{"compound": "In3SbTe2", "space_group": "Immm", "method": "Meep, on r2SCAN", "wire-grid extinction ratio (ER) at λ = 193 nm [dB]": 14.0, "wire-grid transmission for the passed polarisation at 193 nm [%]": 27}
{"compound": "trigonal SnBi4Te7", "space_group": "P-3m1", "method": "Meep, on r2SCAN+rVV10 with the gap of HSE06", "wire-grid extinction ratio (ER) at λ = 193 nm [dB]": 9.0, "wire-grid transmission for the passed polarisation at 193 nm [%]": 23}
{"compound": "triclinic Nb2Cu3O8", "space_group": "P-1", "method": "Meep, on r2SCAN with the gap of HSE06", "wire-grid extinction ratio (ER) at λ = 193 nm [dB]": 37.7, "wire-grid transmission for the passed polarisation at 193 nm [%]": 21}
{"compound": "triclinic LuSeO3F", "space_group": "P-1", "method": "Meep, on r2SCAN with the gap of HSE06", "wire-grid extinction ratio (ER) at λ = 193 nm [dB]": 9.7, "wire-grid transmission for the passed polarisation at 193 nm [%]": 56}
{"compound": "Sc3IrAl3Si2", "space_group": "P-62m", "system": "gap: HSE06, wavelength: 193, period: 100, width: 30, height: 150", "method": "Meep, on r2SCAN", "wire-grid extinction ratio (ER) at λ = 193 nm [dB]": 20.7, "wire-grid transmission for the passed polarisation at 193 nm [%]": 32}
{"compound": "NaCl-type HfC", "method": "Meep, on r2SCAN", "wire-grid extinction ratio (ER) at λ = 193 nm [dB]": 28.9, "wire-grid transmission for the passed polarisation at 193 nm [%]": 27}
{"compound": "monoclinic C6Te2F12", "space_group": "P2_1/c", "method": "Meep, on r2SCAN with the gap of HSE06", "wire-grid extinction ratio (ER) at λ = 193 nm [dB]": 6.7, "wire-grid transmission for the passed polarisation at 193 nm [%]": 63}
{"compound": "rucklidgeite (Bi2PbTe4)", "method": "Meep, on r2SCAN+rVV10 with the gap of HSE06", "wire-grid extinction ratio (ER) at λ = 193 nm [dB]": 8.4, "wire-grid transmission for the passed polarisation at 193 nm [%]": 23}
{"compound": "SrCu2O3", "space_group": "Cmmm", "method": "Meep, on r2SCAN+U with the gap of HSE06", "wire-grid extinction ratio (ER) at λ = 193 nm [dB]": 12.5, "wire-grid transmission for the passed polarisation at 193 nm [%]": 42}
{"compound": "orthorhombic Ga4Pr", "space_group": "Imma", "method": "Meep, on r2SCAN", "wire-grid extinction ratio (ER) at λ = 193 nm [dB]": 10.4, "wire-grid transmission for the passed polarisation at 193 nm [%]": 30}
{"compound": "Sc3N2S", "space_group": "P-3m1", "method": "Meep, on r2SCAN+rVV10", "wire-grid extinction ratio (ER) at λ = 193 nm [dB]": 31.8, "wire-grid transmission for the passed polarisation at 193 nm [%]": 26}
{"compound": "orthorhombic AuSr2N", "space_group": "Cmcm", "method": "Meep, on r2SCAN", "wire-grid extinction ratio (ER) at λ = 193 nm [dB]": 7.0, "wire-grid transmission for the passed polarisation at 193 nm [%]": 25}
{"compound": "GdHIF", "space_group": "R-3m", "method": "Meep, on r2SCAN with the gap of HSE06", "wire-grid extinction ratio (ER) at λ = 193 nm [dB]": 22.8, "wire-grid transmission for the passed polarisation at 193 nm [%]": 17}
{"compound": "orthorhombic Ti2HfN4", "space_group": "Pnma", "method": "Meep, on r2SCAN with the gap of HSE06", "wire-grid extinction ratio (ER) at λ = 193 nm [dB]": 31.4, "wire-grid transmission for the passed polarisation at 193 nm [%]": 25}
{"compound": "tetragonal ZnZr2Sb3", "space_group": "P-4m2", "method": "Meep, on r2SCAN+rVV10", "wire-grid extinction ratio (ER) at λ = 193 nm [dB]": 16.8, "wire-grid transmission for the passed polarisation at 193 nm [%]": 32}
{"compound": "CuPdF4", "space_group": "P21/c", "method": "Meep, on r2SCAN with the gap of HSE06", "wire-grid extinction ratio (ER) at λ = 193 nm [dB]": 2.5, "wire-grid transmission for the passed polarisation at 193 nm [%]": 71}
{"compound": "tetragonal Bi2SnLa4", "space_group": "I-42d", "method": "Meep, on r2SCAN+rVV10", "wire-grid extinction ratio (ER) at λ = 193 nm [dB]": 14.0, "wire-grid transmission for the passed polarisation at 193 nm [%]": 30}
{"compound": "Sb4Se2S", "space_group": "R-3m", "method": "Meep, on r2SCAN+D4", "wire-grid extinction ratio (ER) at λ = 193 nm [dB]": 8.2, "wire-grid transmission for the passed polarisation at 193 nm [%]": 23}
{"compound": "rhombohedral SnRh3Ba2", "space_group": "R-3m", "method": "Meep, on r2SCAN+rVV10", "wire-grid extinction ratio (ER) at λ = 193 nm [dB]": 14.7, "wire-grid transmission for the passed polarisation at 193 nm [%]": 25}
{"compound": "monoclinic Ho3NTe3", "space_group": "P2_1/c", "system": "gap: HSE06, wavelength: 193, period: 100, width: 30, height: 150", "method": "an index that was given by hand", "remark": "with an index that was given by hand", "wire-grid extinction ratio (ER) at λ = 193 nm [dB]": 20.6, "wire-grid transmission for the passed polarisation at 193 nm [%]": 28, "film refractive index at 193 nm": 1.66, "k_film(193 nm)": 1.81}
{"compound": "triclinic NdLaLiSbO6", "space_group": "P-1", "method": "Meep, on r2SCAN with the gap of HSE06", "wire-grid extinction ratio (ER) at λ = 193 nm [dB]": 4.9, "wire-grid transmission for the passed polarisation at 193 nm [%]": 63}
{"compound": "cubic Pd7Mn", "space_group": "Fm-3m", "method": "Meep, on r2SCAN", "wire-grid extinction ratio (ER) at λ = 193 nm [dB]": 7.4, "wire-grid transmission for the passed polarisation at 193 nm [%]": 22}
{"compound": "cubic Al5Se8", "space_group": "F-43m", "method": "Meep, on r2SCAN+rVV10", "wire-grid extinction ratio (ER) at λ = 193 nm [dB]": 28.0, "wire-grid transmission for the passed polarisation at 193 nm [%]": 30}
{"compound": "tetragonal Be2GeSiP4", "space_group": "I-4", "method": "Meep, on r2SCAN with the gap of HSE06", "wire-grid extinction ratio (ER) at λ = 193 nm [dB]": 24.7, "wire-grid transmission for the passed polarisation at 193 nm [%]": 40}
{"compound": "monoclinic VAcO4", "space_group": "P2_1/c", "method": "Meep, on r2SCAN+rVV10 with the gap of HSE06", "wire-grid extinction ratio (ER) at λ = 193 nm [dB]": 24.5, "wire-grid transmission for the passed polarisation at 193 nm [%]": 34}
{"compound": "orthorhombic VZn2O4", "space_group": "Imma", "system": "gap: G0W0, wavelength: 193, period: 100, width: 30, height: 150", "method": "Meep, on r2SCAN with the gap of VASP's G0W0@r2SCAN", "wire-grid extinction ratio (ER) at λ = 193 nm [dB]": 30.5, "wire-grid transmission for the passed polarisation at 193 nm [%]": 28}
{"compound": "2H delafossite CrCuO2", "system": "gap: G0W0, wavelength: 193, period: 100, width: 30, height: 150", "method": "Meep, on r2SCAN+U with the gap of VASP's G0W0@r2SCAN", "wire-grid extinction ratio (ER) at λ = 193 nm [dB]": 30.6, "wire-grid transmission for the passed polarisation at 193 nm [%]": 28}
{"compound": "monoclinic BaGeS3", "space_group": "P2_1/c", "system": "gap: HSE06, wavelength: 193, period: 100, width: 30, height: 150", "method": "an index that was given by hand", "remark": "with an index that was given by hand", "wire-grid extinction ratio (ER) at λ = 193 nm [dB]": 41.4, "wire-grid transmission for the passed polarisation at 193 nm [%]": 29, "film refractive index at 193 nm": 2.17, "k_film(193 nm)": 1.10}
{"compound": "β-V4As3", "method": "Meep, on r2SCAN", "wire-grid extinction ratio (ER) at λ = 193 nm [dB]": 21.5, "wire-grid transmission for the passed polarisation at 193 nm [%]": 31}
{"compound": "rhombohedral RuMgF6", "space_group": "R-3", "method": "Meep, on r2SCAN with the gap of HSE06", "wire-grid extinction ratio (ER) at λ = 193 nm [dB]": 16.8, "wire-grid transmission for the passed polarisation at 193 nm [%]": 41}
{"compound": "DyCoSn", "space_group": "Pnma", "method": "Meep, on r2SCAN", "wire-grid extinction ratio (ER) at λ = 193 nm [dB]": 19.1, "wire-grid transmission for the passed polarisation at 193 nm [%]": 30}
{"compound": "CuAlTe2", "space_group": "I-42d", "method": "Meep, on r2SCAN with the gap of HSE06", "wire-grid extinction ratio (ER) at λ = 193 nm [dB]": 24.8, "wire-grid transmission for the passed polarisation at 193 nm [%]": 34}